{"compound": "Ca3BiI3", "space_group": "P21/m", "method": "r2SCAN+rVV10", "shear modulus [GPa]": 13, "Young's modulus [GPa]": 33}
{"compound": "(0 2 1) Y3Ni4 surface", "space_group": "Cmcm, orthorhombic", "method": "DFT (r2SCAN)", "work function [eV]": 2.97}
{"compound": "Hf5Te3", "space_group": "P63/mcm", "method": "DFT (r2SCAN)", "density [g/cm³]": 12.19, "energy above competing phases [meV/atom]": 359, "cohesive energy [eV/atom]": 5.12, "states at Fermi level [per eV per atom]": 0.49}
{"compound": "Rb2NaGdH6", "space_group": "Fm-3m, cubic", "method": "r2SCAN+U ΔSCF, scaled to measurement", "estimated energy of Ce³⁺'s lowest 4f-5d absorption [eV]": 2.12}
{"compound": "ilmenite-type MgSnO3", "space_group": "R-3", "method": "hybrid DFT (HSE06)", "computed least direct gap [eV]": 4.82, "density [g/cm³]": 5.64, "energy above competing phases [meV/atom]": 15}
{"compound": "PbZn2O4", "space_group": "P4_122, tetragonal", "method": "r2SCAN+rVV10", "shear modulus [GPa]": 53, "Young's modulus [GPa]": 142}
{"compound": "Ni2Ga2Ge", "space_group": "P-3m1", "method": "DFT (r2SCAN)", "bulk modulus [GPa]": 133}
{"compound": "Ca2Tb2Se5", "space_group": "P-3m1, trigonal", "method": "r2SCAN+rVV10", "bulk modulus [GPa]": 38}
{"compound": "In2TeSe", "space_group": "R3m", "method": "hybrid DFT (HSE06)", "computed band gap [eV]": 0.80}
{"compound": "Th4C3N", "space_group": "R-3m, rhombohedral", "method": "DFT (r2SCAN)", "volume [Å³ per atom]": 19.0}
{"compound": "Lu2Nb3N", "space_group": "P4/nmm", "method": "DFT (r2SCAN)", "formation energy [eV per atom]": -0.65}
{"compound": "Sr7ZnMn16F48", "space_group": "P-31m, trigonal", "method": "hybrid DFT (HSE06)", "formation energy [eV per atom]": -3.21}
{"compound": "CsLi2Sb", "space_group": "Pmmn, orthorhombic", "method": "r2SCAN+rVV10", "net magnetic moment [μB per atom]": 0.00}
{"compound": "CuNbW2Se6", "space_group": "P6_3/mcm, hexagonal", "method": "r2SCAN+rVV10", "volume [Å³ per atom]": 19.3}
{"compound": "TlLa3O6", "space_group": "R-3, rhombohedral", "method": "HSEsol", "volume [Å³ per atom]": 16.9}
{"compound": "CsHfReN4", "space_group": "P6_3, hexagonal", "method": "r2SCAN+rVV10", "formation energy [eV per atom]": -0.81}
{"compound": "Ag4Zn4Sn3O12", "space_group": "R3m", "method": "DFT (r2SCAN)", "volume [Å³ per atom]": 13.7}
{"compound": "Ni4Zn2AlGe", "space_group": "I4/mmm, tetragonal", "method": "DFT (r2SCAN)", "density [g/cm³]": 8.23, "energy above competing phases [meV/atom]": 29, "cohesive energy [eV/atom]": 3.95, "states at Fermi level [per eV per atom]": 0.49}
{"compound": "CuNbO3", "space_group": "P-1", "method": "r2SCAN+U", "computed band gap [eV]": 1.76, "expt.": "CuNbO3 (phase not stated): band gap = 2.0 eV (approximate)"}
{"compound": "(0 0 1) Rh2InH2 surface", "space_group": "I4/mmm, tetragonal", "method": "r2SCAN+rVV10", "adsorption energy of H by the try's functional [eV]": -0.75}
{"compound": "SnO2 (stannic oxide)", "space_group": "Pbcn, orthorhombic", "system": "(0 1 1) surface", "method": "r2SCAN+rVV10", "surface energy [J/m²]": 1.79}
{"compound": "Pd8Au7In3", "space_group": "Cmmm, orthorhombic", "method": "vdW-DF-cx", "net magnetic moment [μB per atom]": 0.00}
{"compound": "Ga12SbAs2P9", "space_group": "I222, orthorhombic", "method": "hybrid DFT (HSE06)", "computed band gap with spin-orbit coupling [eV]": 1.86}
{"compound": "Ba2Sr3O(O2)4", "space_group": "C2/m, monoclinic", "method": "DFT (r2SCAN)", "depth of the self-trapped hole's level [eV]": 2.31, "hole self-trapping energy [eV]": 0.98}